| compound | symmetry | case | functional | magnetization M [μB per atom] |
|---|---|---|---|---|
| Co₈Ti | I4/mmm | -1.6% uniaxial strain along [001] | GGA-PBEsol | 1.15 |
| VMo₂Se₂Te₄ | P3m1 | +2% biaxial strain in the (0001) plane, other dimensions held | rev-vdW-DF2 | 0.11 |